Simulation summary

Sn2Se (Cmcm) (at 2 GPa) was studied in rVV10, where its lowest zone-centre optic mode frequency (negative when imaginary) equals -26.27 cm⁻¹.
Within MACE-MPA-0 (machine-learned potential), YTaN2 (P63/mmc) (remark: without LO-TO splitting) is found to have a highest Γ-point phonon frequency of 591 cm⁻¹.
rhombohedral Sb$_2$S$_2$Te (No. 166) (-1.5% biaxial strain in the (0001) plane) was studied in rev-vdW-DF2, where its computed band-gap energy equals 0.7 eV.
Within PET-OMat-S (machine-learned potential), Sc6Pd4AlIn (I4/mmm) is found to have a V/N of 19 A^3/atom.
tetragonal magnesium indium selenide (No. 121) was studied in PBEsol (remark: without LO-TO splitting), where its highest Γ-point phonon frequency equals 283 cm⁻¹.
orthorhombic RbBa$_2$TaO$_5$ (No. 71) was studied in SevenNet-l3i5+D3(BJ) (machine-learned potential), where its V/N equals 18 A^3/atom.
Within PET-OMat-S+D3(BJ) (machine-learned potential), monoclinic HfZrPt$_2$S$_8$ (No. 12) is found to have a shear modulus (VRH average) of 33.09 GPa, an isotropic Young's modulus in the Voigt–Reuss–Hill (VRH) scheme of 80.38 GPa, a maximum phonon frequency at Γ (simulation cell) of 348.9 cm⁻¹, a HfPtS$_4$–ZrPtS$_4$ mixing energy (P-3m1 endmembers as reference) of 0.306 meV per atom and a Poisson's ratio (Hill) of 0.214.
tetragonal HfRuTiSi$_2$ (No. 119) (on the lattice of HfRuNiSi2) was studied in LDA, where its DOS near E$_F$ (about ±0.2 eV) equals 0.510 states/eV per atom.
tetragonal ordered Mg$_{0.2}$Hg$_{0.8}$O (No. 87) was studied in SevenNet-l3i5 (machine-learned potential), where its E$_{form}$ equals -0.6 eV atom⁻¹.
Within MACE-MPA-0 (machine-learned potential), rhombohedral Ba$_2$MgRh (No. 160) is found to have a shear modulus (VRH average) of 4.53 GPa, an isotropic Young's modulus in the Voigt–Reuss–Hill (VRH) scheme of 12.04 GPa, a C11 of 31.88 GPa, a C12 of 25.45 GPa, a C13 of 1.68 GPa and a C33 of 11.35 GPa.
monoclinic W$_2$AlInO$_8$ (No. 8) was studied in HISS, where its B$_0$ equals 248 GPa.
orthorhombic Ti$_5$In$_3$ (No. 65) was studied in optPBE-vdW, where its E$_{form}$ equals -0.1 eV atom⁻¹.
monoclinic PtGeS$_2$Se (No. 12) was studied in optB88-vdW, where its V/N equals 23 A^3/atom.
Within r2SCAN+SOC, monoclinic Mg$_2$La$_2$Ag$_3$AuIn$_2$ (No. 5) is found to have an E$_{form}$ of -0.4 eV atom⁻¹.
Within optB88-vdW, cubic PbZn$_3$S$_4$ (No. 215) is found to have a computed min. direct gap of 1.838 eV.
tetragonal silver zinc phosphate (No. 82) (+0.8% biaxial strain in the (001) plane) was studied in PBEsol (remark: without LO-TO splitting), where its highest Γ-point phonon frequency equals 988 cm⁻¹.
Within r²SCAN, orthorhombic InGa$_3$NAs$_3$ (No. 38) is found to have an E$_{form}$ of -0.1 eV atom⁻¹.
Within HSE06, monoclinic ScInAl$_2$N$_4$ (No. 12) (remark: doubtful) is found to have a m$_h$* (harmonic average over directions) of 0.572 m₀.
Within HISS, NiAs-type niobium monosulfide (No. 194) (+1% uniaxial strain along [1-100]) (remark: without LO-TO splitting) is found to have a highest Γ-point phonon frequency of 397 cm⁻¹.
trigonal In$_4$N$_3$As (No. 156) was studied in HSE06, where its V/N equals 18 A^3/atom.
monoclinic Ca$_2$PbI$_6$ (No. 12) was studied in revTPSS, where its average electron effective mass equals 0.63 m₀.
Within PBEsol, yavapaiite-type BaGeP$_2$O$_8$ (No. 12) is found to have an E$_{form}$ of -2.4 eV atom⁻¹.
tetragonal ordered AlP$_{0.8}$Sb$_{0.2}$ (No. 82) (-1.5% biaxial strain in the (001) plane) was studied in r²SCAN, where its total energy per atom referenced to zero strain equals 4.084 meV per atom and its avg. in-plane stress (+ = tension) equals -2.009 GPa.
Within LDA, Pt5SiP (P4/mmm) is found to have a V/N of 15 A^3/atom.